- YNi2Ge2 (P4/nmm): HSE12s volume 15.7 Å³/atom
- FeCoRuGe (P3m1, no. 156), periodic 3/3 multilayer: PBEsol+DMFT max. long-lived d moment (PM state) 2.726 μ_B, highest instantaneous on-site magnetic moment of the d electrons 2.905 μ_B